1. GaMgLi2 (space group F-43m, no. 216): DFT (r2SCAN) work of adhesion at the interface with Mg(0001) calculated with the r2SCAN functional 1.05 J/m^2